{"compound": "tetragonal SnAl2La5", "space_group": "I4/mcm, No. 140", "method": "r2SCAN", "formation energy [eV/atom]": -0.5}
{"compound": "tetragonal ordered W2.5Mo0.5Al", "space_group": "P-4m2, No. 115", "method": "r2SCAN", "elastic constant (C11) [GPa]": 530, "elastic constant (C12) [GPa]": 125, "elastic constant (C13) [GPa]": 134, "elastic constant (C33) [GPa]": 513, "elastic constant (C44) [GPa]": 127, "elastic constant (C66) [GPa]": 123}